Calculated properties

We ran HSE06@PBE on Ge4SSe2Te (Pm) and found that its theoretical bandgap is 1.08 eV. We ran LDA on CaHF (F4̄3m, cubic) (remark: without LO-TO splitting) and found that its highest-frequency Γ mode without LO–TO splitting is 944 cm⁻¹.